DFT results

1. freestanding (010)-oriented ZrO2 thin film 6 cation layers thick, cut from the ferroelectric orthorhombic Pca2_1 phase, polar c axis, 2 NH substituting for O per face in a 27 Å² surface cell: r2SCAN+rVV10 (remark: not checked against measurements) polar displacement at the film center normalized to the bulk value (along the bulk polar direction) 118 %, magnitude of the in-plane relative cation–anion displacement in the middle of the slab 0.340 Å, unsigned cation–anion polar displacement along the film normal at mid-thickness 0.000 Å
2. freestanding (110)-oriented HfO2 thin film 8 cation layers thick, cut from the ferroelectric orthorhombic Pca2_1 phase, polar axis ∥ c, uncapped, with in-plane lattice relaxation, areas quoted as cut: r2SCAN+rVV10 (remark: not checked against measurements) polar displacement at the film center normalized to the bulk value (along the bulk polar direction) 95 %, magnitude of the in-plane relative cation–anion displacement in the middle of the slab 0.272 Å, unsigned cation–anion polar displacement along the film normal at mid-thickness 0.000 Å